Simulation summary

Ni2InBi in P4mm by r2SCAN meta-GGA → density of states within about 0.2 eV of the Fermi level 0.422 states/eV per atom, mean Fermi velocity 5.303 10⁵ m/s
ScBN2 in P3m1, no. 156, at 5 GPa by GLLB-SC → computed band gap 3.93 eV
layered LiTiO2 by DFT (PBEsol) → density of states at the Fermi level 0.377 states/eV per atom
ordered Hf0.5Zr0.5N in P-6m2, no. 187, -3.6% biaxial strain in the (0001) plane by DFT (PBE) → volume 11.3 Å³ per atom